We ran r2SCAN ΔSCF on r2SCAN+rVV10 geometries on a surface Si atom (bonded to 3 Si, and to C of the adsorbate; 1.5 Å below the adsorbate-free surface's top heavy atom) beside reacted AlMe3 (split into C2H6AlF (with F from the slab, on F) and CH3 (on Si)) on F-terminated Si(100)-(2×1) (one F per dimer atom) (adsorption density 0.85 nm⁻²) (remark: its lab check passed, but had no case like this; other products may be lower) and found that its Si 2p3/2 XPS binding energy referred to the vacuum level of the surface before adsorption and calibrated to a single measured peak is 105.69 eV, its Si 2p3/2 relative binding energy (substrate line set to zero) is 0.14 eV, its Si 2p3/2 core-level shift excluding final-state screening, relative to the same line of the substrate is -0.14 eV and its final-state (screening) contribution to the Si 2p3/2 binding energy shift from the substrate line is 0.28 eV.
When α-quartz SiO2(10-10) with 7.6 vicinal silanols per nm² is calculated with HSE06 ΔSCF on r2SCAN+rVV10 geometries (remark: its lab check passed, but had no case like this), the interior Si 2p3/2 BE (depth ≈ 5 Å, vs. E_vac, one-point calibration to experiment) is 108.83 eV and the interior O 1s BE (depth ≈ 5 Å, vs. E_vac, one-point calibration to experiment) is 538.09 eV.